First-principles data

| Formula | Method | Remark | ΔE_elec of reaction [eV] | ΔG at 200 °C with each gas at 1 bar [eV] | ΔG at 300 °C with each gas at 1 bar [eV] | ΔG at 400 °C with each gas at 1 bar [eV] |
|---|---|---|---|---|---|---|
| overall reaction MoF6(g) + 3 CH3OH(g) → Mo(s) + 3 HCHO(g) + 6 HF(g) | optB88-vdW//rev-vdW-DF2 | this method missed its lab check, putting depositions too far uphill | 5.21 | 1.44 | 0.75 | 0.05 |